| Compound | Space group | Theory | Result |
|---|---|---|---|
| YIrGe2 | Cmcm | HSEsol | theoretical band gap 0.00 eV |
| WNbS2Se2 | P-3m1 | HLE17 | density of states within about 0.4 eV of the Fermi level 0.406 states/eV per atom |